DFT results

At the HSE06 hybrid DFT level, the complex formed by a vacancy on the O sublattice and a vacancy on the Ti sublattice in anatase O$_2$Ti (I4$_1$/amd) (q = -1, S = 1/2, approximate Cs symmetry) (remark: this charge is never the stable one) shows a net spin on all the O atoms of 1.06 electrons and a net spin on all the Ti atoms of -0.06 electrons.

According to HSE06 hybrid DFT, Zr on Si's site next to a vacancy of O in alpha-quartz SiO2 (P3221) (charge -1, spin 1/2, about C1 symmetry) has a net spin on all the O atoms of 0.23 electrons, a net spin on all the Si atoms of 0.13 electrons and a net spin on all the Zr atoms of 0.64 electrons.

At the r²SCAN on HSE06 geometries level, Pt on Zn's site in wurtzite ZnO (P63mc) (charge +2, spin 1, about C3v symmetry) (remark: the ground state is unsure) shows a net spin on all the O atoms of 0.91 electrons, a net spin on all the Pt atoms of 1.00 electrons and a net spin on all the Zn atoms of 0.08 electrons.